Calculated properties

| Crystal | Symmetry | Case | Method | Theoretical band gap E_g [eV] | experimental value |
|---|---|---|---|---|---|
| BaPd2P2 | I4/mmm | - | LDA | 0.00 | - |
| ordered K0.25Na0.75F | Pm-3m | - | PBE0@PBE | 8.59 | - |
| D022 titanium trialuminide | - | +2% uniaxial strain along [110] | GGA-PBE | 0.00 | unstrained TiAl3 (phase not stated): band gap = 0 eV (metallic, no gap) |
| LiPGeO4 | I-4 | on the lattice of LiBGeO4 | HSE06@PBE | 3.47 | - |
| 6H-silicon carbide | - | started as P63mc | HSEsol | 2.90 | band gap = 3.03 eV (6H, 300 K) |
| zinc blende cadmium telluride | F-43m | +1.5% biaxial strain in the (001) plane, other dimensions held | HSE06@PBE | 1.32 | unstrained CdTe (zinc blende, F-43m): band gap = 1.47 eV (298 K) |
| TaMoC2 | P-6m2 | - | LDA | 0.00 | - |
| CaCd2As2 | P-3m1 | - | HSE06@PBE | 1.00 | - |